{"formula": "TiPt2CoSi4", "sg": "Pm", "xc": "DFT (PBE)", "E_f [eV atom⁻¹]": -0.54}
{"formula": "tungsten rhenium sulfide W3ReS8", "sg": "Pmm2", "xc": "DFT-LDA", "N(E) within ~0.4 eV of E_F [states/eV per atom]": 0.225}
{"formula": "As2HfS6Tl2", "sg": "P-3", "xc": "PET-MAD-S 1.6 (machine-learned potential)", "remark": "without LO-TO splitting", "highest phonon wavenumber at q = 0 (without LO–TO splitting) [cm-1]": 372}
{"formula": "AlInGa2O6", "sg": "P-3m1", "case": "+1% biaxial strain in the (0001) plane, other dimensions held", "xc": "GLLB-SC", "conduction-band effective mass [m0]": 0.31}